Computed values

Crystal	Case	Method	Remark	Result
N on O's site near the interface of amorphous HfO2 on amorphous InGaZn4O7	5.5 Å into the amorphous HfO2 from interface 2, at a site bonded to 4 Hf	TASK	one site in one model; a metastable level in HSE06; includes a wider rearrangement of the stack; not converged with the cell's size; the same calculation in HSE06 missed its lab check	defect level (+4/+3) above EV of a-InGaZn4O7 1.22 eV; defect level (+3/+2) above EV of a-InGaZn4O7 1.94 eV; defect level (+2/+1) above EV of a-InGaZn4O7 1.81 eV; defect level (+1/0) above EV of a-InGaZn4O7 1.28 eV
interstitial carbon near the interface between amorphous Al2O3 and the underlying amorphous InGaZn4O7	3.5 Å into the amorphous InGaZn4O7 from interface 2, bonded to 3 O at charge +4, bonded to 1 In + 2 O at charge +2	DFT-r2SCAN	one site in one model; one charge is only metastable; the glass itself may hold the carrier; includes a wider rearrangement of the stack; the same calculation in HSE06 missed its lab check	defect level (+3/+2) above EV of a-InGaZn4O7 -0.18 eV